Calculated properties

[AM05] niobium tin carbide MAX phase [P63/mmc]: density of electronic states g(E) within roughly 0.2 eV on either side of the Fermi level = 0.428 states/eV per atom
[DFT-PBEsol] LaPdCdCu [F-43m]: density of electronic states g(E) within roughly 0.2 eV on either side of the Fermi level = 0.534 states/eV per atom, mean Fermi velocity ⟨v_F⟩ = 5.546 10⁵ m/s
[DFT-r2SCAN] cubic elemental magnesium (Mg) [Im-3m]: density of electronic states g(E) within roughly 0.2 eV on either side of the Fermi level = 0.384 states/eV per atom, ΔE relative to R-3m = 22.74 meV per atom
[DFT-PBE] tetragonal Co2W [I4/mmm]: density of electronic states g(E) within roughly 0.2 eV on either side of the Fermi level = 1.242 states/eV per atom, mean Fermi velocity ⟨v_F⟩ = 2.865 10⁵ m/s, degree of spin polarisation around E_F = -38.36 %, largest on-site spin moment = 1.134 Bohr magnetons
[DFT (LDA)] rhombohedral CNbSiTi [R3m]: density of electronic states g(E) within roughly 0.2 eV on either side of the Fermi level = 0.620 states/eV per atom, mean Fermi velocity ⟨v_F⟩ = 4.036 10⁵ m/s
[DFT-PBEsol] fcc elemental tin: density of electronic states g(E) within roughly 0.2 eV on either side of the Fermi level = 0.528 states/eV per atom, mean Fermi velocity ⟨v_F⟩ = 15.11 10⁵ m/s
[rev-vdW-DF2] monoclinic Au4Br2ClN3 [C2], under uniaxial strain of +3% in the [100] direction (remark: doubtful): density of electronic states g(E) within roughly 0.2 eV on either side of the Fermi level = 0.274 states/eV per atom
[DFT (LDA)] orthorhombic CuPt [Amm2]: density of electronic states g(E) within roughly 0.2 eV on either side of the Fermi level = 0.814 states/eV per atom, mean Fermi velocity ⟨v_F⟩ = 4.546 10⁵ m/s